{"formula": "rhombohedral InAl6P4As3", "sg": "R3m, no. 160", "case": "Vac_P^0 center (site 1 of 4), 42-atom supercell, referenced to the pure elements", "xc": "DFT-PBEsol", "remark": "doubtful: it relaxed to a cell whose proportions differ from the given one's by over 8%", "E_form [eV]": 4.05}